{"formula": "BiScV2O8", "sg": "P-3m1", "xc": "r²SCAN", "electron DOS effective mass [m₀]": 4.1, "effective density of states at the conduction band edge at 300 K [per cm³]": 2.1e+20, "E_CB2 − E_CB1 [eV]": 0.00, "effective mass of holes [m₀]": 1.7, "hole density-of-states effective mass [m₀]": 3.5, "effective valence band density of states (300 K) [per cm³]": 1.6e+20}
{"formula": "Sc(SeO3)(OH)", "sg": "P-1", "xc": "r²SCAN", "electron DOS effective mass [m₀]": 3.6, "effective density of states at the conduction band edge at 300 K [per cm³]": 1.7e+20, "E_CB2 − E_CB1 [eV]": 0.07, "effective mass of holes [m₀]": 5.3, "hole density-of-states effective mass [m₀]": 5.4, "effective valence band density of states (300 K) [per cm³]": 3.1e+20}
{"formula": "Rb₃KAg₂P₂", "sg": "#6", "xc": "r2SCAN+rVV10", "electron DOS effective mass [m₀]": 0.48, "effective density of states at the conduction band edge at 300 K [per cm³]": 8.5e+18, "E_CB2 − E_CB1 [eV]": 0.34, "effective mass of holes [m₀]": 3.9, "hole density-of-states effective mass [m₀]": 4.3, "effective valence band density of states (300 K) [per cm³]": 2.3e+20}
{"formula": "AcIrH₄", "sg": "#15", "xc": "r²SCAN", "electron DOS effective mass [m₀]": 0.65, "effective density of states at the conduction band edge at 300 K [per cm³]": 1.3e+19, "E_CB2 − E_CB1 [eV]": 1.37, "effective mass of holes [m₀]": 2.3, "hole density-of-states effective mass [m₀]": 7.7, "effective valence band density of states (300 K) [per cm³]": 5.4e+20}